Simulation summary

Task: estimate the PBEsol on rescaled r²SCAN geometries result for Clᵢ diffusion in molybdenum mononitride (#62) (at the energy minimum Cl displaces one N atom and sits on its lattice site) (remark: not checked against measurements; the small cell strains the interstitial, raising its energy; the small cell strains the saddle, raising its energy; an unconverged hop may be higher; a lower path may have been missed).
Answer: diffusion barrier along [010] without ZPE correction 5.17 eV and energy barrier for [010] diffusion with zero-point vibrational energy from r2SCAN 5.16 eV

Q: What does DFT (r2SCAN) give for Heᵢ diffusion in dinickel silicide (#62) (remark: not checked against measurements; an unconverged hop may be higher)?
A: The diffusion barrier along [010] without ZPE correction is 0.39 eV and the ZPE-corrected diffusion barrier along [010] is 0.34 eV.